r2SCAN+rVV10 predicts that Cr substituting for Hg in cinnabar (HgS) in P3221 (1 in 12) has a cell length a of 4.054 angstrom, a length of lattice vector c of 9.549 angstrom, a ⟨d⟩ from the doped site to its 2 NNs of 2.396 angstrom and a volumetric strain based on volume per atom of -3.315 %.
r2SCAN+rVV10+SOC predicts that a neutral vacancy on the C sublattice (VC) (site 3 of 3) in TaTi5C5 in P-1, No. 2 (33-atom cell) has a mean density of states in a window of roughly ±0.4 eV centred on E_F of 0.348 states/eV per atom.
vdW-DF2 predicts that the (100) surface of LuVO3 in Pnma (11.1 Å film) has a WF of 3.8 eV.
vdW-DF predicts that MnSrBa2S6 in Fm-3m, No. 225 has a calculated bandgap of 0.0 eV.
SOGGA11 predicts that LiRaAgAs2 in I-4m2 has a mean density of states in a window of roughly ±0.4 eV centred on E_F of 0.241 states/eV per atom.
HSE06 gives a (100)-oriented surface of Ru2BaBP in I4mm, No. 107 (6.0 Å film) a WF of 3.7 eV.
r2SCAN predicts that a neutral vacancy on the Sb sublattice (VSb) (next to 4 Ga) in Al2Ga3In3Sb8 in Cm, No. 8 (48-atom cell, from the pure elements) (remark: doubtful) has a defect formation energy of 3.3 eV.
HSE06 predicts that neutral antisite La on the Cu sublattice (LaCu) (site 1 of 2) in GaCu3La2 in Fmmm, No. 69 (36-atom cell, from the pure elements) (remark: doubtful: it includes the strain energy of another functional's geometry) has a defect formation energy of 0.8 eV.
TM predicts that a Pb substitutional on Al (PbAl) (next to 4 Cu) in Al5Cu3Co in C2, No. 5 (1 in 20) (remark: doubtful: the run may have ended in a false, metastable or unconverged electronic or spin state) has a mean density of states in a window of roughly ±0.4 eV centred on E_F of 0.548 states/eV per atom, a spin polarisation of the electronic states near the Fermi level of -35.51 %, a total spin magnetic moment of the cell of 5.047 Bohr magnetons and a maximum atom-resolved spin moment of 1.337 Bohr magnetons.
MACE-MPA-0 (machine-learned potential) gives an In substitutional on Cd (InCd) in CdTlNaTe2 in C2/m, No. 12 (1 in 6) an energy of substitution of 0.2 eV.
HSE06 gives a (11-20)-oriented surface of Ag3Mg4Ge in R-3m, No. 166 (9.3 Å film) a calculated bandgap of 0.0 eV.
LDA gives CuAl2-type CuIn2 in I4/mcm, No. 140 (remark: doubtful: it includes the strain energy of another functional's geometry) a ΔH_f of 0.0 eV atom⁻¹.
TASK predicts that a Cu substitutional on Ag (CuAg) (next to 9 Ag and 5 Sc) in Ag3Sc2 in I4/mmm, No. 139 (1 in 15) has a mean density of states in a window of roughly ±0.4 eV centred on E_F of 0.536 states/eV per atom.
AM05 gives a neutral Bi vacancy (next to 5 O) in AgBi2O3F in P21/m (28-atom cell, from the pure elements) (remark: doubtful: it includes the strain energy of another functional's geometry) a defect formation energy of 5.6 eV.
LDA gives an ultrathin sheet of GeO in Imm2, No. 44 (4 layers) a conduction-band effective mass of 0.73 m_0.
PBEsol gives InAgNb in Cmcm, No. 63 a mean atomic volume of 18 A^3/atom.
HISS+SOC predicts that a (100)-oriented surface of CdLiPSe4 in I-4, No. 82 (6.2 Å film) has a valence band maximum below the vacuum level of 6.9 eV.
HSE06 gives InTi4GeC2 in P-6m2, No. 187 (remark: doubtful: it includes the strain energy of another functional's geometry) a ΔH_f of -0.9 eV atom⁻¹.
HSE12 predicts that a (010)-oriented surface of WBa3O6 in C2/m, No. 12 (9.1 Å film) has a valence band maximum below the vacuum level of 6.0 eV.
PBEsol predicts that Al2Fe5 in R-3m, No. 166 has a mean density of states in a window of roughly ±0.2 eV centred on E_F of 0.678 states/eV per atom, a spin polarisation of the electronic states near the Fermi level of -22.73 %, a Hill shear modulus of 82.54 GPa, an E_VRH of 214.8 GPa, an elastic tensor component C11 of 334.7 GPa and an elastic tensor component C12 of 119.6 GPa.
PBEsol gives a neutral vacancy on the Ag sublattice (VAg) (site 6 of 7) in SnGaAg14 in Amm2, No. 38 (32-atom cell) a mean density of states in a window of roughly ±0.4 eV centred on E_F of 0.286 states/eV per atom.
MACE-MPA-0 (machine-learned potential) predicts that W5MoNb2 in Immm, No. 71 has a ΔH_f of -0.1 eV atom⁻¹.
r2SCAN gives Ti6NO in R-3, No. 148 a mean density of states in a window of roughly ±0.4 eV centred on E_F of 0.647 states/eV per atom.
r2SCAN predicts that PdErAsP in P4/nmm, No. 129 has a magnetic moment of 0.7 μB per atom.